According to r2SCAN, Cu substituting for Mg in MgZrSb2 (P-3m1) (1 in 9) has a substitution energy of 1.42 eV. According to PET-MAD-S 1.6 (machine-learned potential), Cd substituting for Mg (13-fold site) in Mg2Si (Pnma) (1 in 32) has a substitution energy of 0.71 eV. According to r2SCAN, Hf substituting for Zr in hexagonal ZrP (P63/mmc) (1 in 16) has a substitution energy of 0.24 eV. At the PET-MAD-S 1.6 (machine-learned potential) level, a S dopant on a Te site (S_Te) in WC-type ZrTe (sublattice concentration 1/18) shows a substitution energy of -0.96 eV. According to SevenNet-0 (machine-learned potential), Hf substituting for Ti in Ti2SiAs3 (P-4m2) (1 in 8) has a substitution energy of -0.10 eV. According to HSE06, Pt substituting for Au in Li2AuSn2 (Fddd) (1 in 6) has a substitution energy of -0.67 eV. According to LDA, an As dopant on a Se site (As_Se) (site 2 of 4) in Mo3 Nb1 Se8 (P-6m2, No. 187) (sublattice concentration 1/24) (remark: doubtful: it includes the strain energy of another functional's geometry) has a substitution energy of 1.47 eV. At the PET-OMat-S (machine-learned potential) level, an Au dopant on a Ni site (Au_Ni) in Ag1 Cu2 Ni1 (P4/mmm, No. 123) (sublattice concentration 1/8) shows a substitution energy of -0.19 eV. According to r2SCAN, an As dopant on a Si site (As_Si) (next to 8 Mo and 2 P) in Mo10 P1 Si5 (I422, No. 97) (sublattice concentration 1/15) has a substitution energy of 1.60 eV. At the PBEsol level, a Ti dopant on a Sc site (Ti_Sc) in Ga1 Pt1 Sc1 (Pnma, No. 62) (sublattice concentration 1/8) shows a substitution energy of 0.88 eV. At the MACE-MPA-0 (machine-learned potential) level, a Sn dopant on a Sb site (Sn_Sb) in Cu3 Sb1 Te4 (Pmn21, No. 31) (sublattice concentration 1/4) shows a substitution energy of -0.67 eV. According to PBEsol, As substituting for S (site 2 of 7) in TiSn3S7Te (P3m1) (1 in 21) (remark: doubtful: it includes the strain energy of another functional's geometry) has a substitution energy of 1.82 eV. According to N12, Na substituting for W (11-fold site) in WAl4 (Cm) (1 in 6) (remark: doubtful: it includes the strain energy of another functional's geometry) has a substitution energy of 2.60 eV. At the PBEsol level, Zr substituting for La (15-fold site) in LaPtSn2 (P21/m) (1 in 8) shows a substitution energy of 1.60 eV. According to BLYP, a Zr dopant on an Y site (Zr_Y) (site 1 of 2) in As5 P1 Y6 (C2/m, No. 12) (sublattice concentration 1/18) (remark: doubtful: it includes the strain energy of another functional's geometry) has a substitution energy of 1.08 eV. According to LDA, Au substituting for Zn in Cu4Zn4Al (I4/mmm) (1 in 12) (remark: doubtful: it includes the strain energy of another functional's geometry) has a substitution energy of -0.26 eV. At the HSE06 level, N substituting for O (2-fold site) in MgVO3 (Cmcm) (1 in 24) shows a substitution energy of 3.85 eV. According to PBEsol, a Br dopant on a S site (Br_S) (site 1 of 2) in Ba1 Cu2 S4 Sn1 (P3121, No. 152) (sublattice concentration 1/12) (remark: doubtful) has a substitution energy of 0.34 eV. According to MACE-MPA-0 (machine-learned potential), a P dopant on a N site (P_N) (site 1 of 2) in Hf3 N6 Nb1 Sc2 (C2/m, No. 12) (sublattice concentration 1/18) has a substitution energy of 2.62 eV. According to PBEsol, Al substituting for Ir in Cr3Ir (Pm-3n) (1 in 8) has a substitution energy of -0.16 eV. At the HSE06 level, Ga substituting for Ge (9-fold site) in Zr5Ge3 (Fmmm) (1 in 12) shows a substitution energy of 0.76 eV. According to PBEsol, a Cd dopant on a Ni site (Cd_Ni) in Ba1 Ni1 O3 (P63mc, No. 186) (sublattice concentration 1/6) has a substitution energy of 3.02 eV. At the r2SCAN level, an O dopant on a N site (O_N) (site 3 of 6) in Hf2 N3 Zr2 (Cm, No. 8) (sublattice concentration 1/18) shows a substitution energy of -1.56 eV. At the r2SCAN level, a S dopant on a N site (S_N) (site 1 of 3) in In2 N1 P1 (P3m1, No. 156) (sublattice concentration 1/9) (remark: doubtful) shows a substitution energy of -2.05 eV. At the PBEsol level, an Au dopant on a Zn site (Au_Zn) in wurtzite ZnTe (sublattice concentration 1/18) shows a substitution energy of 1.30 eV. At the PET-MAD-S 1.6 (machine-learned potential) level, a Se dopant on an As site (Se_As) in Al1 As1 (P42/mnm, No. 136) (sublattice concentration 1/16) shows a substitution energy of -0.49 eV. At the HSE06 level, a Ga dopant on a Ge site (Ga_Ge) in Ge1 Hf1 S1 (P4/nmm, No. 129) (sublattice concentration 1/8) shows a substitution energy of -0.13 eV. At the r2SCAN+SOC level, an Ag dopant on a vanadium site (Ag_V) (6-fold site) in B2 V3 (P4/mbm, No. 127) (sublattice concentration 1/18) shows a substitution energy of 4.98 eV. According to PBEsol+D3(BJ), a Bi dopant on a Ca site (Bi_Ca) in Ca2 O4 Sn1 (Pbam, No. 55) (sublattice concentration 1/8) (remark: doubtful: it includes the strain energy of another functional's geometry) has a substitution energy of 6.02 eV. According to PBEsol, a Na dopant on a Ti site (Na_Ti) in alpha-TiCr2 (sublattice concentration 1/8) has a substitution energy of 4.92 eV. At the r2SCAN level, a P dopant on a S site (P_S) in Bi1 Ca2 S1 (R-3m, No. 166) (sublattice concentration 1/7) shows a substitution energy of 1.51 eV. At the HSE06 level, an As dopant on an Al site (As_Al) (11-fold site) in delta-Pd2Al3 (sublattice concentration 1/27) shows a substitution energy of 1.17 eV.